First-principles data

With detailed balance with unit sticking on RPBE//rev-vdW-DF2, we obtain for WO2F adsorbed on Si-terminated tetragonal WSi2(112) (remark: the same calculation in rev-vdW-DF2 missed its lab check on binding energies) a log10(k_des/s⁻¹) at 200 °C of -17.5, a log10(k_des/s⁻¹) at 300 °C of -11.2 and a log10(k_des/s⁻¹) at 400 °C of -6.8.